First-principles data

crystal  symmetry  theory  energy of the lowest non-altermagnetic order relative to the lowest altermagnetic order [meV per magnetic atom]
copper metasilicate  #15  r2SCAN+U  -1.5